DFT results

1. cubic iron(III) fluoride (space group Pm-3m), ↑↑↓↓: HSE (remark: doubtful) computed bandgap energy 3.8 eV